Simulation summary

Formula, Space group, Method, Result
MgBe3NOF9, P3c1, r2SCAN+rVV10, mass per unit volume 2.44 g/cm³; energy above the convex hull of competing phases -16 meV per atom; cohesive energy E_c 4.95 eV atom⁻¹
HfMoC2, No. 123, r2SCAN, mass per unit volume 10.96 g/cm³; energy above the convex hull of competing phases 193 meV per atom; cohesive energy E_c 7.24 eV atom⁻¹; electronic density of states at the Fermi level N(E_F) 0.39 per eV per atom
Bi2SnS4, No. 62, r2SCAN, mass per unit volume 5.93 g/cm³; energy above the convex hull of competing phases 11 meV per atom; cohesive energy E_c 3.24 eV atom⁻¹
Na3Co4As4, No. 217, r2SCAN, mass per unit volume 5.51 g/cm³; energy above the convex hull of competing phases -3 meV per atom; cohesive energy E_c 3.39 eV atom⁻¹; electronic density of states at the Fermi level N(E_F) 0.46 per eV per atom